## monoclinic Cu2SiS3, Fe atom occupying a Si lattice site
r2SCAN, against HSE06's band edges results
acceptor charge transition level referenced to the VBM: 0.21 eV
energy separation between the deepest defect level and the nearest band edge: 0.60 eV

## KAu2Cd3 [P6/mmm]
r²SCAN results
magnetization M: 0.00 μ_B/atom

## Ga2Se5 [P-1]
r2SCAN+rVV10 results
D_calc: 4.96 g/cm^3
cohesive energy per atom: 3.27 eV/atom

## BaSrTi2O6 (BST 50/50) [I4mm], (100) facet
r²SCAN results
χ (semilocal DFT): 3.97 eV
semilocal ionisation potential IP = E_vac − EV: 6.22 eV

## yttrium monoaluminate perovskite
HSE06 with spin-orbit coupling where it matters, at 300 K results
HSE06 electron DOS mass: 3.29 m_e

## W2N3 [Cm], (111) surface
the study of adsorption in HSE06+D4 (starting from r2SCAN's structures) results
O adsorption energy (HSE06+D4): -1.16 eV

## Na2PtSe2 [Cmc2_1]
optB86b-vdW results
volume: 22.5 Å³/atom

## V3Cr4 [R3m], spin polarisation off
r²SCAN results
D_calc: 7.12 g/cm^3
cohesive energy per atom: 3.91 eV/atom
electronic density of states at the Fermi level N(EF): 0.608 per eV per atom

## SrZn2O3 [Immm]
HSE results
theoretical minimum direct band gap: 3.63 eV

## NiZnGa [P4/nmm]
r2SCAN+rVV10 results
B0: 143 GPa

## CaZn2As2 [P-3m1]
r2SCAN+rVV10 results
shear elastic modulus: 42 GPa
Young's modulus E: 104 GPa

## hexagonal YGaO3 [P63cm]
HSE06 with spin-orbit coupling where it matters, at 300 K results
HSE06 electron DOS mass: 0.40 m_e